When alpha-beryllium sulfate is calculated with B3LYP, the theoretical E_g is 9.17 eV.